DFT results

Task: estimate the r2SCAN + T-matrix and Boltzmann transport result for a zinc dopant on a carbon site (Zn_C) in 4H-SiC (space group No. 186) (4H structure, hexagonal C lattice site, charge-neutral, spin moment 2 μB per defect, 1×10²⁰ defects per cm³, orientation-averaged) (remark: this method missed its lab check; leaves out scattering by the defect's spin or reorientation; may not be converged in the phonon mesh).
Answer: κL (300 K, defect mass perturbation only) 215 W/mK and lattice thermal conductivity at 300 K with defect scattering from force-constant changes only 152 W/mK